{"compound": "2D GeTe (monolayer, SnS prototype)", "system": "relaxed from a polar start", "method": "r2SCAN+rVV10", "remark": "not checked against measurements", "lattice constant along the armchair direction [Å]": 4.426, "lattice constant along the zigzag direction [Å]": 4.176, "thickness between the outermost atomic planes [Å]": 2.94, "polar shift of the metal sublattice along the armchair direction [Å]": 0.343, "in-plane 2D polarization [pC/m]": 387, "effective charge per metal atom averaged over the polar displacement [e]": 6.5}